{"formula": "stishovite (silicon(IV) oxide)", "xc": "PBE+D2", "remark": "doubtful: it includes the strain energy of another functional's geometry", "structural energy difference relative to the P1 form [meV atom⁻¹]": 49.66}